With hybrid DFT (HSE06), we obtain for F on O's site next to N on O's site in monoclinic HfO2 (P21/c) (charge -1, spin 1/2, on the O site with 4 Hf at a mean 2.20 Å and the O site with 3 Hf at a mean 2.08 Å, about C1 symmetry, nucleus: Hf with 7 O at 2.05 to 2.26 Å, 5.65 Å from the atom with the most spin) (remark: hardly checked against measurements for such a metal; the orbital term is left out, and may be large; the isotropic part lacks core polarization) a smallest-magnitude principal value of the ¹⁷⁷Hf hyperfine tensor of 17.2 MHz, a principal component of A(¹⁷⁷Hf) with the second-largest magnitude of 18.3 MHz and a largest-magnitude principal value of the ¹⁷⁷Hf hyperfine tensor of 18.8 MHz.
Calculations on the silicon-boron pair (SiN–BSi) in beta-silicon nitride (C1 geometry, q = +2) with RPBE at r2SCAN's lattice yield an average distance between the defect B atom and 2 neighboring N atoms of 1.454 Å.
Calculations on rutile TiO2 codoped with 1 Ca_Ti and 2 Ta_Ti per 8 f.u. (lowest-energy configuration found, relaxed to zero stress, space group Cm, parent rutile axes with a ≤ b) with r2SCAN+rVV10 (remark: not checked against measurements; the cell is polar, so this may be a frozen ferroelectric's response; undoped rutile TiO2 comes out much too soft; includes local shifts around the defects) yield a formal-charge ionic polarization of 11.8 μC/cm2.
With transition-state theory on RPBE//r2SCAN+rVV10, we obtain for the etch step (*Ge)SiCl3 + HCl(g) → *GeH + SiCl4(g) (HCl breaking the last Si-Ge back bond; once the site has reacted with 2 Cl2; Ge in place of two of the site's Si neighbours) on dimer-reconstructed Si(100)-(2×1) surface with each dimer atom capped by one Cl (1.18 nm² surface cell) (remark: r2SCAN+rVV10 missed its lab check on barriers; a higher saddle may lie on the way; a lower path may exist; includes the strain of a crowded layer; other bonds change too) a log10 of the reaction rate per free site (s⁻¹) from the gas at 1 Torr and 25 °C of -0.1, a log10 of the reaction rate per free site (s⁻¹) from the gas at 1 Torr and 250 °C of 1.3 and a log10 of the reaction rate per free site (s⁻¹) from the gas at 1 Torr and 600 °C of 2.2.
With hybrid DFT (HSE06), we obtain for a Si dangling bond (backed by two N and one O) near the interface of Si2N2O on Si(001) (3.5 Å into the amorphous Si2N2O from interface 1) (remark: one site in one model) a total spin magnetisation in charge state -1 of 0.00 μ_B, a shortest bond length of the Si atom, to O, charge state -1 of 1.71 Å and an IAO partial charge on Si (charge state -1) of 0.66 e.
With r2SCAN on r2SCAN+rVV10 geometries, we obtain for a free-standing (001) film of 7 cation layers cut from polar orthorhombic (Pca21) ZrO2 (polar axis c, bare, faces named by its polarization as cut) (remark: not checked against measurements; the film left that phase as it relaxed, and what it became depends on the search) a surface excess energy per unit area relative to the parent crystal, averaged over both sides of 1.496 J m⁻², a ΔE vs. bulk monoclinic (P21/c) of 406.1 meV per cation and a vacuum level offset ΔE_vac (positive polar face minus negative polar face) of 0.04 eV.
Calculations on the gas-phase reaction CH2NH → HCN + H2 with rev-vdW-DF2//PBE0-D3(BJ) (remark: the same calculation in ωB97M-V missed its lab check on main-group barriers) yield an activation enthalpy at 298 K (one step) of 369.0 kJ/mol.
Calculations on an In atom (bonded to 6 O; 3.70 Å from the defect) at interstitial H (charge +1; as a hydroxyl; nearest metals Ga at 2.3 Å, In at 2.5 Å, In at 2.8 Å, In at 3.1 Å and Zn at 3.2 Å) in a-InGaZnO4 model prepared by cooling at 3 K/ps with HSE06 on r2SCAN geometries (remark: such values missed their lab check, which had only other elements; a learned potential made the glass) yield a nuclear quadrupole interaction constant C_Q(¹¹⁵In) of 120 MHz.
With ωB97X-D3(BJ), we obtain for gaseous ZrO2⁺ (doublet, cation of: zirconium dioxide) a shortest Zr–O bond length (central atom to ligand) of 1.690 Å, a longest center-to-ligand Zr–O distance of 1.901 Å and a θ_O-Zr-O of 100 degrees.
With r2SCAN+rVV10, we obtain for perovskite-phase SrTiO3 ((001) film at +0.5% biaxial strain, space group Ima2) (remark: not checked against measurements; its symmetry isn't settled) a fractional contribution of oxygen to the valence band edge of 0.98 and a proportion of the conduction band edge derived from titanium states of 0.94.
Calculations on a hydrogen interstitial defect (H_i) in wurtzite aluminum nitride with hybrid DFT (HSE06) yield a d_min(H–N), q = +1 of 1.01 Å.
With r2SCAN-D4//ωB97M-V, we obtain for the gas-phase reaction SbBr3 + NH3 → SbBr2(NH2) + HBr (remark: not checked against measurements; the saddle lies below the separated products; the barrier from the reactants' complex may be much higher) a ΔH^‡ at 298 K for one step, referenced to isolated reactants of 45.1 kJ/mol.